Relaxed structures from a DFT study of interstitial N at the threading screw (c-type) dislocation in AlN (P63mc)

They can include metastable forms and reference structures, such as a clean host or a free molecule. Learned potentials proposed many of the starting structures, and made any amorphous part.

The defect in the dipole's cell (Al336N337, charge -2, net moment 1 μB), relaxed in r2SCAN:
673
Lattice="17.0646 -18.8737 2.4891 20.2065 18.8737 -2.4891 0 0 9.9566" pbc="T T T"
N 26.644 11.665 -1.423
N 15.84 14.357 -1.358
N 17.379 11.684 -1.344
N 20.463 11.695 -1.216
N 23.556 11.691 -1.243
N 18.919 14.41 -1.135
N 22.016 14.403 -1.075
Al 14.229 9.909 -1.024
Al 26.673 9.866 -0.867
Al 15.794 12.568 -0.851
Al 15.795 7.236 -0.808
Al 17.349 9.897 -0.767
N 20.464 17.112 -0.84
Al 25.11 7.184 -0.72
Al 20.452 9.893 -0.652
Al 23.561 9.888 -0.686
Al 25.126 12.575 -0.688
Al 18.893 7.197 -0.629
Al 22.001 7.193 -0.598
Al 18.901 12.594 -0.643
Al 22.013 12.587 -0.589
Al 17.341 15.29 -0.569
Al 17.335 4.511 -0.525
Al 23.556 4.494 -0.472
Al 20.44 4.501 -0.43
Al 20.46 15.283 -0.425
Al 18.888 1.813 -0.189
Al 21.996 1.805 -0.175
N 31.222 1.755 -0.138
N 4.919 4.518 -0.134
Al 1.814 0.885 0.049
Al 4.907 0.887 0.05
Al 17.308 -0.879 0.132
Al 20.42 -0.882 0.122
Al 32.844 0.836 0.15
Al 35.975 0.877 0.078
N 9.32 2.104 0.091
N 7.98 4.634 0.071
Al 23.522 -0.879 0.167
Al 7.944 0.938 0.185
N 32.821 4.475 0.178
N 28.049 -1.92 0.255
Al 14.139 -0.913 0.252
Al 26.574 -0.89 0.358
N 29.974 1.02 0.392
Al 6.463 3.6 0.448
N 9.599 7.227 0.399
Al 15.765 -3.582 0.521
N 11.156 9.911 0.548
Al 25.086 -3.571 0.567
Al 29.789 -1.107 0.598
Al 11.026 1.463 0.591
N 11.148 4.53 0.588
N 29.795 -4.474 0.654
N 29.675 4.429 0.698
Al 12.678 -3.567 0.848
Al 9.449 3.773 0.848
Al 7.985 6.359 0.797
N 12.705 7.219 0.769
Al 26.623 -6.289 0.905
Al 31.311 3.504 0.878
N 28.186 7.166 0.902
N 14.257 9.911 0.878
N 7.972 -4.511 1.026
Al 28.139 -3.631 0.967
N 31.51 -1.876 1.01
N 12.833 1.958 1.02
N 26.636 9.863 1.033
N 15.811 12.607 1.042
N 9.544 -1.78 1.117
N 14.263 4.557 1.134
N 15.808 7.217 1.093
N 17.36 9.905 1.132
Al 11.131 -6.305 1.18
N 26.566 4.509 1.175
Al 11.115 6.312 1.173
N 25.065 7.194 1.175
N 20.448 9.899 1.249
N 23.538 9.897 1.215
N 25.096 12.59 1.215
Al 9.573 -9.012 1.322
Al 29.744 -6.26 1.258
N 4.908 -4.481 1.322
Al 29.772 6.232 1.29
N 18.892 7.188 1.271
N 21.983 7.188 1.303
Al 12.671 9.012 1.321
N 18.909 12.612 1.255
N 22.002 12.604 1.311
N 17.364 15.326 1.321
N 17.329 4.479 1.375
N 23.512 4.482 1.43
Al 8.018 -6.313 1.541
Al 9.562 -3.629 1.462
N 6.444 -1.777 1.489
N 20.422 4.478 1.471
Al 28.224 8.961 1.476
Al 14.222 11.707 1.46
N 20.461 15.307 1.473
Al 31.31 -3.597 1.56
N 3.363 -1.769 1.634
N 34.419 -1.73 1.559
N 15.736 1.754 1.628
N 24.957 1.769 1.641
N 27.842 1.8 1.608
Al 12.681 3.659 1.57
Al 14.224 6.349 1.596
Al 15.782 9.016 1.625
N 18.852 1.772 1.711
N 21.938 1.772 1.727
Al 28.106 3.641 1.712
Al 26.637 6.306 1.674
Al 25.099 8.986 1.731
Al 26.657 11.643 1.66
Al 17.339 11.699 1.731
Al 15.773 14.404 1.68
Al 17.323 6.302 1.834
Al 18.889 8.995 1.805
Al 21.996 8.993 1.844
Al 23.557 11.686 1.835
Al 6.481 -3.609 1.884
N 1.807 0.928 1.95
Al 20.433 6.297 1.938
Al 23.54 6.297 1.894
Al 20.447 11.693 1.86
Al 18.888 14.394 1.94
Al 3.369 -3.598 2.047
N 17.294 -0.929 2.028
N 20.41 -0.924 2.024
N 4.901 0.935 1.954
N 7.926 0.949 2.046
N 35.96 0.939 1.972
Al 15.753 3.61 1.952
Al 25.069 3.598 2.021
Al 22.009 14.383 2.002
N 23.511 -0.931 2.074
Al 10.75 -0.833 2.055
N 32.758 1.008 2.07
Al 18.864 3.604 2.111
Al 21.971 3.601 2.132
N 14.105 -0.958 2.171
Al 7.93 -0.883 2.153
N 26.564 -0.945 2.232
Al 32.788 -0.913 2.171
Al 29.298 0.789 2.178
Al 14.071 0.965 2.239
Al 20.451 17.073 2.233
N 18.875 -14.372 2.305
N 18.866 -3.61 2.291
N 21.979 -3.611 2.313
Al 1.813 -0.907 2.337
Al 4.916 -0.908 2.294
Al 35.965 -0.902 2.321
N 10.882 0.89 2.285
N 15.75 -14.38 2.392
N 15.749 -3.618 2.419
Al 17.285 0.912 2.373
Al 20.397 0.911 2.413
Al 23.469 0.909 2.424
Al 26.408 0.879 2.387
N 6.477 3.631 2.354
N 17.318 -11.691 2.502
N 20.43 -11.673 2.474
N 18.875 -8.989 2.524
N 17.316 -6.302 2.509
N 20.427 -6.292 2.459
N 25.089 -3.616 2.47
N 23.527 -11.631 2.597
N 15.767 -9.013 2.635
N 21.982 -8.969 2.559
N 23.543 -6.293 2.558
N 29.671 -0.966 2.562
Al 3.363 1.784 2.638
N 14.198 -11.695 2.682
N 25.103 -8.974 2.742
N 14.211 -6.357 2.706
N 12.654 -3.715 2.745
Al 18.855 -1.779 2.703
Al 21.965 -1.782 2.727
Al 6.442 1.788 2.729
Al 34.397 1.772 2.721
N 9.56 3.69 2.701
N 8.03 6.334 2.696
Al 17.326 -15.296 2.841
Al 20.431 -15.292 2.825
N 26.653 -6.297 2.805
N 28.191 -3.641 2.844
Al 15.729 -1.762 2.77
N 31.302 3.691 2.759
N 12.639 -9.014 2.888
Al 20.423 -4.475 2.942
Al 25.06 -1.786 2.868
Al 4.918 4.491 2.942
Al 14.217 -15.309 3.002
Al 18.883 -12.597 3.017
N 11.068 -11.713 2.997
Al 17.321 -4.479 2.992
Al 23.528 -4.476 3.035
Al 9.511 1.822 2.969
Al 15.778 -12.605 3.118
Al 21.978 -12.58 3.065
Al 17.336 -9.904 3.144
Al 20.431 -9.883 3.108
Al 18.88 -7.183 3.085
Al 21.977 -7.17 3.115
N 11.085 -6.321 3.079
N 11.162 6.274 3.075
Al 23.521 -9.857 3.225
N 9.534 -9.011 3.22
Al 15.791 -7.216 3.206
N 29.78 -6.262 3.161
Al 14.245 -4.555 3.204
Al 28.191 -1.789 3.167
Al 7.993 4.519 3.198
Al 32.9 4.525 3.229
N 29.74 6.286 3.19
N 12.709 8.982 3.222
Al 14.229 -9.907 3.323
Al 25.079 -7.176 3.292
Al 26.617 -4.486 3.305
N 9.42 -3.747 3.342
Al 12.724 -1.985 3.34
Al 31.371 1.956 3.316
Al 12.669 -12.612 3.366
N 7.958 -6.345 3.442
N 28.191 8.973 3.376
N 14.268 11.682 3.36
Al 26.636 -9.86 3.477
Al 12.676 -7.218 3.482
N 31.314 -3.516 3.459
N 12.673 3.476 3.486
N 14.245 6.275 3.49
Al 9.571 7.198 3.471
N 15.807 8.983 3.524
Al 11.119 -9.923 3.624
Al 28.19 -7.163 3.587
N 28.06 3.799 3.552
N 26.59 6.343 3.575
N 25.076 8.998 3.631
Al 11.126 9.905 3.628
N 17.378 11.676 3.626
N 26.638 11.662 3.56
N 15.866 14.361 3.561
Al 11.099 -4.517 3.659
Al 29.719 -4.468 3.744
N 10.98 -1.442 3.698
Al 11.082 4.474 3.682
N 17.343 6.274 3.733
N 18.907 8.977 3.705
N 21.995 8.986 3.746
N 23.552 11.699 3.736
Al 9.568 -7.223 3.833
N 6.433 -3.58 3.794
N 29.616 1.454 3.79
N 15.781 3.566 3.843
Al 29.757 4.498 3.78
N 20.438 6.276 3.838
N 23.525 6.281 3.796
N 20.463 11.692 3.761
N 18.926 14.396 3.841
N 3.348 -3.572 3.947
N 25.061 3.58 3.932
Al 12.659 7.197 3.86
N 22.019 14.404 3.903
N 7.928 -0.866 4.007
N 18.875 3.576 4.01
N 21.969 3.575 4.032
Al 28.217 7.184 3.968
Al 14.225 9.895 3.958
Al 7.972 -4.598 4.147
N 32.809 -0.822 4.071
Al 26.665 9.87 4.113
Al 15.801 12.573 4.109
N 20.481 17.106 4.134
Al 9.321 -2.059 4.151
Al 31.106 -1.725 4.169
N 1.807 -0.877 4.236
N 4.895 -0.873 4.194
N 35.968 -0.869 4.213
N 14.117 0.862 4.168
N 26.504 0.851 4.224
Al 27.917 2.049 4.235
Al 14.183 4.481 4.177
Al 15.769 7.197 4.169
Al 17.34 9.885 4.207
N 17.299 0.875 4.265
N 20.409 0.881 4.312
N 23.495 0.88 4.325
Al 26.589 4.606 4.309
Al 18.879 7.192 4.347
Al 25.081 7.224 4.262
Al 20.446 9.891 4.326
Al 23.551 9.9 4.294
Al 18.902 12.583 4.332
Al 25.125 12.582 4.291
Al 4.911 -4.502 4.401
Al 21.987 7.196 4.381
Al 22.011 12.59 4.39
Al 17.354 15.266 4.408
Al 12.476 1.736 4.471
N 3.395 1.815 4.538
Al 17.303 4.498 4.452
Al 20.422 4.499 4.547
Al 23.528 4.502 4.504
Al 20.466 15.278 4.55
Al 6.459 -1.8 4.613
N 18.881 -1.809 4.603
N 21.998 -1.808 4.628
Al 34.357 -1.787 4.595
N 6.529 1.818 4.632
Al 15.701 1.802 4.643
N 34.489 1.836 4.61
N 17.324 -15.256 4.74
N 20.434 -15.256 4.726
Al 3.363 -1.804 4.715
N 15.787 -1.823 4.669
N 20.438 -4.494 4.844
N 25.143 -1.808 4.768
Al 18.847 1.808 4.781
Al 21.958 1.81 4.815
Al 25.05 1.808 4.789
N 9.708 1.903 4.826
N 4.949 4.508 4.844
N 14.208 -15.247 4.893
N 18.885 -12.574 4.917
N 17.325 -4.506 4.892
N 23.563 -4.492 4.938
N 15.771 -12.575 5.016
N 21.993 -12.561 4.966
N 17.335 -9.896 5.043
N 20.441 -9.877 5.009
N 18.885 -7.192 4.985
N 21.997 -7.179 5.016
Al 1.839 0.886 5.027
Al 4.954 0.884 5.038
Al 36.019 0.886 5.048
Al 17.321 -17.09 5.136
N 23.549 -9.864 5.125
N 15.789 -7.231 5.104
N 14.254 -4.614 5.102
N 28.369 -1.804 5.085
Al 17.33 -0.881 5.104
Al 20.434 -0.882 5.101
Al 8.159 0.94 5.12
N 31.622 2.109 5.124
N 8.068 4.533 5.09
N 32.927 4.623 5.124
N 14.216 -9.887 5.221
N 25.114 -7.186 5.191
N 26.687 -4.498 5.2
N 12.879 -2.07 5.179
Al 23.555 -0.881 5.153
Al 32.985 0.935 5.2
N 12.66 -12.545 5.255
Al 14.27 -0.924 5.266
Al 26.742 -0.885 5.294
Al 18.884 -14.394 5.383
N 26.672 -9.878 5.377
N 12.651 -7.222 5.383
Al 18.882 -3.576 5.369
Al 21.991 -3.574 5.392
Al 6.493 3.586 5.441
N 9.616 7.21 5.368
Al 15.782 -14.398 5.472
N 11.093 -9.904 5.524
N 28.235 -7.188 5.489
Al 20.435 -6.272 5.538
Al 15.777 -3.594 5.485
N 11.159 9.901 5.527
Al 17.339 -11.699 5.581
Al 20.434 -11.684 5.552
Al 18.887 -8.984 5.601
Al 21.982 -8.968 5.64
Al 17.337 -6.285 5.583
Al 23.541 -6.268 5.639
N 11.082 -4.529 5.561
N 29.813 -4.501 5.64
Al 25.104 -3.568 5.558
Al 11.169 -1.327 5.634
Al 29.876 1.489 5.598
N 11.2 4.513 5.579
Al 23.523 -11.663 5.684
Al 15.797 -9.008 5.714
N 9.536 -7.219 5.734
N 29.761 4.495 5.677
Al 14.24 -11.685 5.755
Al 25.088 -8.973 5.82
Al 14.261 -6.351 5.795
Al 9.59 3.542 5.775
Al 8.025 6.304 5.766
N 12.708 7.207 5.756
Al 26.645 -6.27 5.88
Al 12.764 -3.755 5.882
Al 28.214 -3.527 5.897
Al 31.469 3.755 5.913
N 28.192 7.188 5.872
N 14.262 9.894 5.856
Al 12.679 -9.009 5.965
N 7.974 -4.55 6.05
N 9.381 -1.937 5.969
N 26.646 9.886 6.014
N 15.859 12.536 6.011
Al 11.127 -11.697 6.079
Al 11.126 -6.316 6.142
N 31.402 -1.816 6.107
N 28.054 1.94 6.07
N 14.28 4.511 6.061
N 15.813 7.202 6.064
N 17.374 9.877 6.107
N 26.608 4.544 6.208
Al 11.118 6.293 6.157
N 18.902 7.18 6.248
N 25.078 7.204 6.163
N 20.457 9.892 6.227
N 23.545 9.902 6.195
N 18.927 12.595 6.235
N 25.11 12.602 6.191
Al 9.574 -9.007 6.297
Al 29.742 -6.271 6.256
N 4.909 -4.473 6.301
Al 29.783 6.276 6.265
N 21.992 7.185 6.282
Al 12.674 9.003 6.301
N 22.013 12.603 6.29
N 17.401 15.291 6.319
N 12.798 1.797 6.361
N 17.344 4.485 6.354
N 20.44 4.475 6.449
N 23.535 4.473 6.405
Al 14.238 11.69 6.429
N 20.483 15.303 6.45
Al 8.017 -6.339 6.54
Al 9.562 -3.66 6.503
Al 31.344 -3.64 6.493
N 34.464 -1.779 6.495
N 6.483 -1.743 6.512
N 15.838 1.783 6.544
Al 14.233 6.318 6.548
Al 28.23 8.977 6.454
N 3.378 -1.765 6.617
Al 28.188 3.628 6.641
Al 12.705 3.655 6.552
Al 15.787 9.002 6.599
Al 26.68 11.676 6.637
N 18.893 1.774 6.682
N 21.993 1.772 6.713
N 25.12 1.756 6.68
Al 26.658 6.33 6.677
Al 25.11 8.998 6.714
Al 17.368 11.659 6.712
Al 15.86 14.284 6.697
Al 17.332 6.303 6.813
Al 18.9 8.983 6.785
Al 22.006 8.991 6.823
Al 20.463 11.685 6.84
Al 23.571 11.692 6.814
Al 6.488 -3.598 6.861
Al 30.069 -0.923 6.928
N 1.844 0.927 6.927
N 4.957 0.936 6.933
Al 15.776 3.617 6.927
Al 20.443 6.293 6.917
Al 23.552 6.293 6.871
Al 18.924 14.375 6.922
N 17.355 -17.056 7.033
Al 3.374 -3.595 7.028
N 17.331 -0.926 7.011
N 20.441 -0.922 7.002
N 23.563 -0.926 7.046
N 36.029 0.932 6.95
N 8.162 1.002 7.036
Al 25.108 3.604 7.008
Al 22.029 14.382 6.98
Al 8.111 -0.922 7.111
N 14.257 -0.935 7.137
Al 32.951 -0.907 7.14
Al 11.606 0.6 7.13
N 33.024 0.926 7.054
Al 18.882 3.605 7.085
Al 21.994 3.601 7.116
N 26.762 -0.946 7.207
N 30.097 0.79 7.194
Al 14.374 0.904 7.241
Al 20.483 17.07 7.214
N 18.895 -14.371 7.283
N 18.881 -3.609 7.269
N 21.994 -3.607 7.291
Al 1.829 -0.907 7.314
Al 4.945 -0.905 7.28
Al 35.991 -0.91 7.29
Al 26.804 0.974 7.299
N 6.502 3.633 7.336
N 15.785 -14.363 7.371
N 20.436 -6.292 7.438
N 15.768 -3.621 7.391
Al 17.349 0.916 7.355
Al 20.441 0.912 7.391
Al 23.564 0.913 7.395
N 17.334 -11.684 7.481
N 20.444 -11.677 7.454
N 18.884 -8.988 7.502
N 21.993 -8.977 7.539
N 17.327 -6.301 7.485
N 23.552 -6.289 7.539
N 25.114 -3.603 7.453
N 23.553 -11.663 7.58
N 15.78 -8.998 7.614
N 11.161 -1.114 7.612
Al 3.395 1.785 7.613
N 14.231 -11.648 7.656
N 25.108 -8.986 7.718
N 14.225 -6.342 7.695
N 12.691 -3.725 7.749
Al 18.883 -1.779 7.683
Al 21.999 -1.775 7.701
Al 6.521 1.778 7.665
Al 34.495 1.776 7.727
N 9.617 3.703 7.676
N 8.041 6.352 7.658
Al 17.347 -15.294 7.82
Al 20.451 -15.293 7.803
N 26.658 -6.319 7.775
N 28.211 -3.682 7.793
Al 15.784 -1.78 7.782
Al 25.136 -1.748 7.8
N 31.353 3.612 7.778
N 12.649 -8.998 7.866
Al 20.436 -4.473 7.92
Al 31.419 1.722 7.899
Al 4.931 4.485 7.923
Al 14.247 -15.282 7.961
Al 18.894 -12.596 7.995
Al 21.992 -12.59 8.047
N 11.091 -11.676 7.985
N 11.089 -6.306 8.045
Al 17.335 -4.481 7.967
Al 23.543 -4.465 8.014
Al 15.792 -12.591 8.092
Al 17.344 -9.898 8.123
Al 20.438 -9.885 8.087
Al 18.888 -7.183 8.063
Al 21.986 -7.172 8.092
Al 12.714 -1.89 8.11
Al 8.014 4.545 8.133
N 11.161 6.323 8.057
Al 23.532 -9.877 8.201
N 9.539 -8.989 8.2
Al 15.802 -7.207 8.191
N 29.785 -6.283 8.155
Al 14.269 -4.539 8.221
Al 9.554 1.961 8.224
Al 32.914 4.478 8.242
N 29.735 6.228 8.17
N 12.712 9.003 8.2
Al 14.245 -9.881 8.305
Al 25.082 -7.186 8.266
Al 26.626 -4.515 8.259
N 14.269 11.692 8.331
Al 12.716 -12.536 8.356
N 7.996 -6.289 8.434
N 31.483 -3.761 8.37
N 9.567 -3.562 8.399
Al 28.156 -1.938 8.374
N 12.816 3.77 8.408
N 14.29 6.347 8.45
N 28.196 8.953 8.355
Al 26.64 -9.875 8.453
Al 12.682 -7.206 8.456
Al 9.568 7.217 8.453
N 15.82 9.009 8.5
Al 11.126 -9.897 8.606
Al 28.193 -7.173 8.572
N 29.926 -1.488 8.622
N 28.184 3.451 8.563
N 26.64 6.264 8.57
N 25.092 8.975 8.61
Al 11.124 9.911 8.605
Al 11.158 -4.52 8.658
Al 29.777 -4.467 8.708
N 11.287 1.356 8.71
Al 29.793 4.418 8.748
Al 11.137 4.537 8.653
N 17.357 6.288 8.716
N 18.913 8.982 8.686
N 22.002 8.983 8.724
Al 9.582 -7.205 8.823
N 6.463 -3.561 8.753
N 15.809 3.589 8.837
N 20.449 6.277 8.817
N 23.539 6.271 8.77
Al 12.677 7.223 8.825
N 3.369 -3.571 8.927
N 25.08 3.563 8.898
N 32.984 -0.887 9.001
N 8.107 -0.848 9.017
N 18.897 3.579 8.985
N 21.988 3.575 9.014
Al 28.233 7.16 8.961
Al 8.049 -4.496 9.099
Al 31.565 -2.064 9.14
Al 9.818 -1.748 9.098
N 14.349 0.872 9.086
N 1.831 -0.877 9.214
N 4.943 -0.872 9.173
N 36.011 -0.875 9.191
N 26.714 0.864 9.231
Al 12.942 2.058 9.157
Al 26.68 4.467 9.245
Al 14.272 4.611 9.188
N 17.357 0.884 9.255
N 20.439 0.882 9.288
N 23.542 0.873 9.283
Al 4.942 -4.49 9.376
Al 6.555 -1.795 9.541
N 3.358 1.817 9.511
N 18.864 -1.808 9.583
N 21.976 -1.808 9.601
Al 34.452 -1.813 9.614
N 6.434 1.839 9.557
N 34.389 1.805 9.63
N 17.341 -15.258 9.721
N 20.451 -15.256 9.703
Al 3.396 -1.803 9.688
N 15.736 -1.813 9.683
N 25.075 -1.809 9.699
Al 15.799 1.816 9.688
Al 25.131 1.795 9.699
Al 28.297 1.751 9.676
N 20.428 -4.493 9.821
N 14.233 -15.256 9.866
N 18.888 -12.572 9.896
N 21.997 -12.565 9.947
N 17.309 -4.502 9.871
N 23.548 -4.494 9.914
N 15.773 -12.573 9.993
N 17.329 -9.89 10.023
N 20.438 -9.877 9.988
N 18.877 -7.189 9.964
N 21.99 -7.179 9.992
N 12.599 -1.885 9.975
Al 17.358 -17.091 10.116
N 23.544 -9.864 10.099
N 15.77 -7.212 10.088
N 14.204 -4.543 10.112
N 14.21 -9.891 10.205
N 25.1 -7.195 10.167
N 26.647 -4.541 10.161
N 12.664 -12.578 10.256
Al 18.871 -3.575 10.347
Al 15.792 -14.395 10.445
Al 18.895 -14.393 10.361
N 26.667 -9.867 10.355
N 12.64 -7.22 10.356
Al 21.979 -3.573 10.368
Al 20.436 -11.684 10.53
N 11.089 -9.918 10.506
N 28.226 -7.182 10.473
Al 20.429 -6.271 10.515
Al 17.339 -11.695 10.558
Al 18.883 -8.982 10.58
Al 21.979 -8.968 10.615
Al 17.328 -6.281 10.565
Al 23.532 -6.269 10.614
N 11.074 -4.529 10.55
Al 14.239 -11.693 10.741
Al 23.526 -11.661 10.654
Al 15.787 -8.999 10.695
N 9.54 -7.218 10.721
Al 25.08 -8.974 10.797
Al 14.23 -6.313 10.77
Al 12.674 -9.009 10.945
Al 11.12 -11.721 11.056
N 17.317 -17.061 12.017
